Calculated properties

matlockite (PbFCl) in P4/nmm, (100) surface, 4.1-Å-thick slab | GGA-PBEsol | valence band maximum below the vacuum level: 7.01 eV
titanium zirconium sulfide (TiZr2S6), freestanding sheet | WC | valence band maximum below the vacuum level: 6.09 eV